DFT results

At the r2SCAN meta-GGA level, MnScInS3 (Cmcm) shows a 3p orbital population per S atom (occupied states) of 4.8 and a centroid of the occupied S 3p PDOS (E_VBM = 0) of -3.23 eV.
At the r2SCAN meta-GGA level, MgIn4Sn (C2/c) shows an indium 5s density of states at the Fermi energy per eV per indium atom of 0.11, an indium 5p density of states at the Fermi energy per eV per indium atom of 0.32, a tin 5s density of states at the Fermi energy per eV per tin atom of 0.095 and a tin 5p density of states at the Fermi energy per eV per tin atom of 0.43.
At the r2SCAN meta-GGA level, Sr6In2N (Fm-3m) shows a distance between the nearest strontium and nitrogen atoms of 2.55 Å and a distance between the nearest strontium and indium atoms of 3.80 Å.
At the r2SCAN meta-GGA level, Sc2InC (P63/mmc) shows a CIELAB lightness of 75, an a* coordinate in CIELAB color space of 0.00, a CIELAB yellow-blue coordinate b* of 9 and a CIELAB chroma C* of 9.
At the r2SCAN meta-GGA level, Fe2Rh3Al (Cmmm, orthorhombic) shows a bare plasma frequency ω_pl of 4.36 eV, a Fermi velocity v_F (rms) of 4.03 ×10⁵ m/s, a resistivity–mean free path product (ρλ) of 14.3 ×10⁻¹⁶ Ω m², a minimum plasma frequency of 3.76 eV, a maximum Drude plasma frequency of 4.81 eV and a resistivity scaling figure of merit ρλ for the best axis of 10.9 ×10⁻¹⁶ Ω m².
At the r2SCAN meta-GGA level, Zr2PdAs2 (P6_3/mmc, hexagonal) shows a reflectivity (450 nm) of 45 %, a reflectivity (550 nm) of 51 %, a reflectivity (633 nm) of 52 % and a reflectivity (650 nm) of 52 %.
At the r2SCAN meta-GGA level, Ti2NiRu (P4/mmm, tetragonal) shows a modulus of rigidity (G) of 82.2 GPa, a Young's modulus (Y) of 216 GPa, a lateral contraction ratio ν of 0.31, a ρ of 7.61 g/cm3, a bulk modulus −V(∂P/∂V) of 194 GPa and a universal anisotropic index of 0.05.
According to r2SCAN meta-GGA, La3BiO4Se3 (Amm2, orthorhombic) (remark: elastically unstable) has a C11 of 142 GPa, a C12 of 49.4 GPa, a C13 of 47.0 GPa, a C22 of 167 GPa, a C23 of 62.2 GPa and a C33 of 119 GPa.
According to r2SCAN meta-GGA, FeCo7 (P4/mmm, tetragonal) has a CIELAB lightness of 84, an a* coordinate in CIELAB color space of -2, a CIELAB yellow-blue coordinate b* of 8 and a CIELAB chroma C* of 8.
According to r2SCAN meta-GGA, N-niobium pentoxide has an electron effective mass along [010] of 0.41 m_e, an effective mass of electrons at an angle of 17° to the crystallographic c axis of 1.0 m_e and an effective mass of electrons at an angle of 17° to the normal of the (100) plane of 1.6 m_e. In the lab, Nb2O5 (phase not stated) shows an electron mass of 3 m_e (density-of-states).
At the r2SCAN meta-GGA level, Zr8Cu (I4/mmm, tetragonal) shows a density of states at the Fermi level of 1.27 per eV per atom.
At the r2SCAN meta-GGA level, NbRu2Cu (P4/mmm, tetragonal) shows a mean atomic volume of 14.0 Å³ per atom.
At the r2SCAN meta-GGA level, Ba4HfN4 (P-1, triclinic) shows an effective mass of holes in a direction inclined at 18° to [01−1] of 0.95 m_e, an effective mass of holes in a direction inclined at 15° to [110] of 0.99 m_e and an effective mass of holes in a direction inclined at 24° to [1−1−1] of 4.0 m_e.
According to r2SCAN meta-GGA, LaNiC (P4_2/mmc, tetragonal) has a mean atomic volume of 17.3 Å³ per atom.
At the r2SCAN meta-GGA level, YAu8Al2 (C2/m, monoclinic) shows a C44 of 13.6 GPa, a C55 of 20.1 GPa, a C66 of 46.3 GPa, a C15 of 11.4 GPa, a C25 of 6.7 GPa and a C35 of 6.9 GPa.
According to r2SCAN meta-GGA, Ca2ZnF6 (P21/c) has an effective mass of electrons at an angle of 14° to the crystallographic c axis of 0.57 m_e, an effective mass of electrons at an angle of 14° to the normal of the (100) plane of 0.59 m_e and an electron effective mass along [010] of 0.61 m_e.